First-principles data

Bis(ethylcyclopentadienyl)ruthenium adsorbed on a full inhibitor layer of (dimethylamino)dimethyl(octyl)silane (bound by SiMe2(nOct)(NMe2) + H* → SiC10H23* + C2H7N; 2.8 per nm²), less one molecule per cell, on amorphous SiO2 with 4.1 OH per nm² (1.45 nm² cell) was studied in r2SCAN+rVV10 (remark: a better pose may have been missed; one patch of a glass that a learned potential made; the reference layer relaxed to a lower form; the slab has a lower form), where its closest H···H contact between the adsorbed molecule and the inhibitor layer equals 2.20 angstrom, its precursor Ru height above the top non-hydrogen atom of the undisturbed layer equals -1.7 angstrom and its sum of the Bader net atomic charges over the adsorbed molecule equals 0.00 e.

The reaction aniline → NHPh* + H* (by N-H scission, on the surface's metal atoms) on clean distorted cubic-phase TaN(100) (slab cell with a surface area of 1.54 nm²) was studied in RPBE//r2SCAN+rVV10 (remark: not checked against measurements; a structure isn't fully relaxed; its electronic state is in doubt; the ideal slab's distortion is peculiar to this cell), where its reaction energy to the adsorbed products, relative to the separated reactants equals -0.75 eV.

The reaction O-H* + GaMe3 → O-GaMe2* + CH4 (GaMe3 = trimethylgallium) at a full inhibitor layer of butanethiol (bound by BuSH + OH* → C4H9S* + H2O; 3.3 per nm²) on amorphous HfO₂ surface bearing 6.7 OH groups per nm² (A = 1.19 nm², P = 10 Pa) was studied in transition-state theory on r2SCAN+rVV10 (remark: not checked against measurements; one patch of a glass that a learned potential made; with estimated vibrations), where its Arrhenius activation energy of the surface reaction starting from the adsorbed state at 250 °C equals 1.06 eV, its log10 of the attempt frequency for reaction from the adsorbed state in s⁻¹ at 250 °C equals 13.1, its log10 k_fwd (k_fwd in s⁻¹, adsorbed reactant) at 250 °C equals 2.9, its log10(k_−1/s⁻¹) for the reverse step at 250 °C equals -0.5, its k_B T² d ln k_des/dT for the gaseous product at 250 °C equals 0.13 eV and its log10 of the prefactor of desorption of the gaseous product in s⁻¹ at 250 °C equals 12.6.

Within transition-state theory on rev-vdW-DF2//r2SCAN+rVV10, tricarbonyl(trimethylenemethane)ruthenium adsorbed on a full inhibitor layer of p-toluidine (bound by toluidine → C7H8N* + ½ H2; 4.0 per nm²), less one molecule per cell, on clean (111) surface of copper (A = 1.48 nm², P = 10 Pa) (remark: not checked against measurements; with estimated vibrations) is found to have a log10 of the equilibrium fractional coverage by the intact molecule at 250 °C, ignoring reactions of -9.2.

Within transition-state theory on optB88-vdW//r2SCAN+rVV10, the reaction MoO2Cl2 → MoO2Cl* + Cl* at a full inhibitor layer of butylphosphonic acid (bound by BuPO3H2 → PC4H10O3* + ½ H2; 4.8 per nm²) on clean (111) surface of platinum (A = 1.67 nm², P = 10 Pa) (remark: not checked against measurements; from a constrained structure, not a true saddle; the product can fall back, so it assumes a further step that takes 1 s; the top may be a constrained point on the way into the layer; with estimated vibrations) is found to have a log10(r_net / s⁻¹) per site at 250 °C, competing reactions neglected of -16.5, a log10(r_net / s⁻¹) per site at 400 °C, competing reactions neglected of -15.8 and a log10(r_net / s⁻¹) per site at 550 °C, competing reactions neglected of -15.2.

The reaction Mo(NMe2)3* + H2 → MoH(NMe2)2* + HNMe2 on amorphous WO3 with 4.1 OH per nm² (a model of tungsten's native oxide), carrying the product of O-H* + Mo(NMe2)4 → O-Mo(NMe2)3* + HNMe2 (slab cell with a surface area of 1.46 nm²) was studied in r2SCAN+rVV10 (remark: one patch of a glass that a learned potential made; the precursor's own reaction is doubtful), where its q_Bader of the reacting Mo atom at the transition state equals 2.01 e and its q_Bader of the reacting N atom at the transition state equals -1.18 e.

Within transition-state theory on r2SCAN+rVV10, the reaction MoO2(acac)2 → C10H13MoO6* + H* (by C-H scission; MoO2(acac)2 = bis(acetylacetonato)dioxomolybdenum) at a full inhibitor layer of (dimethylamino)trimethylsilane (bound by SiMe3(NMe2) → SiC5H14N* + ½ H2; 2.0 per nm²) on clean (110) surface of tungsten (A = 1.48 nm², P = 10 Pa) (remark: not checked against measurements; with estimated vibrations) is found to have a log10 of the attempt frequency for reaction from the adsorbed state in s⁻¹ at 250 °C of 13.1 and a log10 k_fwd (k_fwd in s⁻¹, adsorbed reactant) at 250 °C of -13.7.

The reaction Ru(tmm)(CO)3 → Ru(tmm)(CO)2* + CO* (Ru(tmm)(CO)3 = tricarbonyl(trimethylenemethane)ruthenium) at a full inhibitor layer of 1-octanethiol (bound by OctSH → C8H17S* + ½ H2; 5.6 per nm²), less one molecule per cell, on bare TiN(100) surface (A = 1.78 nm², P = 10 Pa) was studied in transition-state theory on rev-vdW-DF2//r2SCAN+rVV10 (remark: not checked against measurements; a higher saddle may lie on the way; from a constrained structure, not a true saddle; its electronic state is in doubt; the product can fall back, so it assumes a further step that takes 1 s; the reference layer relaxed to a lower form; with estimated vibrations), where its log10(r_net / s⁻¹) per site at 150 °C, competing reactions neglected equals -34.7, its log10(r_net / s⁻¹) per site at 250 °C, competing reactions neglected equals -30.7 and its log10(r_net / s⁻¹) per site at 350 °C, competing reactions neglected equals -27.9.

Within transition-state theory on optB88-vdW//r2SCAN+rVV10, the reaction Ru(EtCp)2 → C14H17Ru* + H* (by C-H scission; Ru(EtCp)2 = bis(ethylcyclopentadienyl)ruthenium) at a full inhibitor layer of 3-hexyne (bound by hexyne + H* → C6H11*; 2.7 per nm²) on amorphous MoO₃ with 4.1 × 10¹⁴ OH/cm² (model of Mo native oxide) (A = 1.46 nm², P = 10 Pa) (remark: not checked against measurements; a higher saddle may lie on the way; its electronic state is in doubt; no saddle was found; one patch of a glass that a learned potential made; the product can fall back, so it assumes a further step that takes 1 s; the products lie above the transition state; with estimated vibrations) is found to have a log10(r_net / s⁻¹) per site at 150 °C, competing reactions neglected of -12.1, a log10(r_net / s⁻¹) per site at 250 °C, competing reactions neglected of -12.4 and a log10(r_net / s⁻¹) per site at 350 °C, competing reactions neglected of -12.7.

The reaction [C4H9S]* + RuCpEt(CO)2 → [C4H9S]Ru(C5H5)Et(CO)* + CO (RuCpEt(CO)2 = dicarbonyl(cyclopentadienyl)(ethyl)ruthenium) at a full inhibitor layer of butanethiol (bound by BuSH → C4H9S* + ½ H2; 5.7 per nm²), less one molecule per cell, on clean (0001) surface of ruthenium (A = 1.57 nm², P = 10 Pa) was studied in transition-state theory on optB88-vdW//r2SCAN+rVV10 (remark: not checked against measurements; from a constrained structure, not a true saddle; with estimated vibrations), where its log10 k_fwd (k_fwd in s⁻¹, adsorbed reactant) at 250 °C equals -15.4.

Within transition-state theory on optB88-vdW//r2SCAN+rVV10, Mo(CO)6 adsorbed on a full inhibitor layer of 3-hexyne (bound by hexyne → C6H9* + ½ H2; 3.3 per nm²) on clean (110) surface of molybdenum (slab cell with a surface area of 1.54 nm²) (remark: not checked against measurements; with estimated vibrations) is found to have an Arrhenius activation energy of molecular desorption at 250 °C of 0.47 eV, a log10 k_des (k_des in s⁻¹) for desorption of the intact molecule at 150 °C of 10.8, a log10 k_des (k_des in s⁻¹) for desorption of the intact molecule at 250 °C of 11.9 and a log10 k_des (k_des in s⁻¹) for desorption of the intact molecule at 350 °C of 12.6.

Within rev-vdW-DF2//r2SCAN+rVV10, the reaction Ru(chd)(CO)3 → Ru(chd)(CO)2* + CO* (Ru(chd)(CO)3 = tricarbonyl(1,3-cyclohexadiene)ruthenium) on clean (0001) surface of cobalt (slab cell with a surface area of 0.84 nm²) (remark: not checked against measurements; a structure isn't fully relaxed) is found to have a ΔE_r for forming the adsorbed products from the non-interacting reactants, with the surface annealed of -3.09 eV.

The reaction [C6H6N]* + Zr(NMe2)4 → NMe2* + [C6H6N]Zr(NMe2)3* (Zr(NMe2)4 = tetrakis(dimethylamido)zirconium) at a full inhibitor layer of aniline (bound by aniline + OH* → C6H6N* + H2O; 2.3 per nm²) on hydroxylated m-ZrO₂(-111) surface (4.5 bridging OH/nm²) (A = 1.33 nm², P = 10 Pa) was studied in transition-state theory on ωB97M-V//r2SCAN+rVV10 (remark: not checked against measurements; from a constrained structure, not a true saddle; the top lies beyond the product, and no barrier on the way was located; with estimated vibrations), where its log10 k_fwd (k_fwd in s⁻¹, adsorbed reactant) at 250 °C equals 4.8.

Within r2SCAN+rVV10, tricarbonyl(trimethylenemethane)ruthenium adsorbed on a full inhibitor layer of aniline (bound by aniline + OH* → C6H6N* + H2O; 3.6 per nm²) on wz-CoO(0001) with 5.7 bridging OH nm⁻², as a model of the native oxide on cobalt (slab cell with a surface area of 1.40 nm²) (remark: not checked against measurements) is found to have an E_ads of the molecule (negative = bound) of -0.69 eV.

GaCl3 adsorbed on a full inhibitor layer of aniline (bound by aniline + OH* → C6H6N* + H2O; 4.5 per nm²), less one molecule per cell, on amorphous Al₂O₃ surface bearing 7.2 OH groups per nm² (slab cell with a surface area of 1.11 nm²) was studied in r2SCAN+rVV10 (remark: it binds more strongly between the inhibitors; one patch of a glass that a learned potential made; the slab has a lower form), where its shortest Ga–C distance between the molecule and an inhibitor (Ga in the molecule, C in the inhibitor) equals 2.21 angstrom, its precursor Ga height above the top non-hydrogen atom of the undisturbed layer equals -0.5 angstrom and its sum of the Bader net atomic charges over the adsorbed molecule equals -0.26 e.

The reaction Ru(dmbd)(CO)3 → Ru(dmbd)(CO)2* + CO (Ru(dmbd)(CO)3 = tricarbonyl(2,3-dimethylbutadiene)ruthenium) on amorphous Si₃N₄ surface with 4.3 F atoms and 4.3 NH groups per nm² (slab cell with a surface area of 1.16 nm²) was studied in ωB97M-V//r2SCAN+rVV10 (remark: r2SCAN+rVV10 missed its lab check on barriers; a higher saddle may lie on the way; an unconfirmed saddle; its edge-sharing tetrahedra may be unusually reactive; one patch of a glass that a learned potential made; the slab has a lower form), where its surface reaction barrier starting from the adsorbed state equals 1.55 eV and its apparent barrier (transition state vs. separated reactants) equals 0.67 eV.

Within HSE06-D3(BJ)//r2SCAN+rVV10, the reaction O-H* + RuO4 → O-RuO3(OH)* on amorphous InGaZnO4 with 6.9 OH per nm² (1.16 nm² cell) (remark: not checked against measurements; its electronic state is in doubt; one patch of a glass that a learned potential made; the slab has a lower form) is found to have a reaction energy to the adsorbed products, relative to the separated reactants of 0.35 eV.

Within r2SCAN+rVV10, the reaction Hf(NMe2)4 → Hf(NMe2)3* + NMe2* (Hf(NMe2)4 = tetrakis(dimethylamido)hafnium) at a full inhibitor layer of butanethiol (bound by BuSH → C4H9S* + ½ H2; 6.5 per nm²), less one molecule per cell, on bare NiAl(110) surface (slab cell with a surface area of 0.92 nm²) (remark: not checked against measurements; a lower path may exist; a surface atom is drawn up, over an unknown barrier; an inhibitor lifts off the surface, over an unknown barrier; an unconfirmed saddle; includes a rearrangement of the surface; the inhibitors move aside, over an unknown barrier; the reference layer relaxed to a lower form) is found to have an apparent barrier (transition state vs. separated reactants) of 1.82 eV, a surface reaction barrier starting from the adsorbed state of 2.67 eV and an E_TS(inhibited) − E_TS(uninhibited), each at its best site of 3.57 eV.

The reaction Si-H* + MoO2(acac)2 → Si-MoO2(acac)* + Hacac (MoO2(acac)2 = bis(acetylacetonato)dioxomolybdenum) on Si(100)-(2×1), with one H on each dimer atom (2.36 nm² cell) was studied in rev-vdW-DF2//r2SCAN+rVV10 (remark: r2SCAN+rVV10 missed its lab check on barriers), where its surface reaction barrier starting from the adsorbed state equals 2.06 eV and its apparent barrier (transition state vs. separated reactants) equals 1.30 eV.

The initial uptake of dimethylbis(methylcyclopentadienyl)hafnium with no inhibitor on ruthenium native-oxide model, a disordered RuO₂ layer on Ru(0001) with an OH density of 3.8 per nm², against amorphous SiO₂ with an OH density of 4.1 per nm² (10 Pa precursor partial pressure) was studied in transition-state theory on rev-vdW-DF2//r2SCAN+rVV10 (no better than guessing on published processes) (remark: this method missed its lab check on sticking probabilities; first steps on ideal surfaces, not a film's selectivity; one patch of a glass that a learned potential made; the slab has a lower form; this approach missed its lab check on selectivity; uptake on oxidised Ru may be too high), where its decades of uptake selectivity, oxidised Ru over SiO₂, at 150 °C equals 1.4 and its decades of uptake selectivity, oxidised Ru over SiO₂, at 250 °C equals 2.3.

The reaction O-H* + HfCp(NMe2)3 → O-Hf(C5H5)(NMe2)2* + HNMe2 (HfCp(NMe2)3 = (cyclopentadienyl)tris(dimethylamido)hafnium) on hydroxylated hexagonal La₂O₃(0001) slab with a surface OH concentration of 10.0 nm⁻² (A = 1.20 nm², P = 10 Pa) was studied in transition-state theory on optB88-vdW//r2SCAN+rVV10 (remark: r2SCAN+rVV10 missed its lab check on sticking probabilities; includes a rearrangement of the surface; the slab has a lower form; the surface has many forms, and lower ones may exist), where its log10(r_net / s⁻¹) per site at 150 °C, competing reactions neglected equals 4.1, its log10(r_net / s⁻¹) per site at 250 °C, competing reactions neglected equals 4.0, its log10(r_net / s⁻¹) per site at 350 °C, competing reactions neglected equals 3.2 and its log10(r_net / s⁻¹) per site at 450 °C, competing reactions neglected equals 2.0.

The initial uptake of dimethylbis(methylcyclopentadienyl)hafnium with no inhibitor on clean copper (111) versus OH-terminated amorphous SiO₂ (4.1 OH/nm²) (10 Pa precursor partial pressure) was studied in transition-state theory on r2SCAN+rVV10 (no better than guessing on published processes) (remark: this method missed its lab check on sticking probabilities; first steps on ideal surfaces, not a film's selectivity; one patch of a glass that a learned potential made; the limits are for a further step that takes 1 s or no time; the slab has a lower form; this approach missed its lab check on selectivity; uptake on Cu(111) may be too high), where its lower bound on the orders of magnitude by which uptake is faster on Cu(111) than on SiO₂ at 150 °C equals -3.9, its lower bound on the orders of magnitude by which uptake is faster on Cu(111) than on SiO₂ at 250 °C equals -2.9, its lower bound on the orders of magnitude by which uptake is faster on Cu(111) than on SiO₂ at 350 °C equals -2.1, its upper limit of log10 of the uptake rate on Cu(111) over that on SiO₂ at 150 °C equals 0.7, its upper limit of log10 of the uptake rate on Cu(111) over that on SiO₂ at 250 °C equals -0.4 and its upper limit of log10 of the uptake rate on Cu(111) over that on SiO₂ at 350 °C equals -0.4.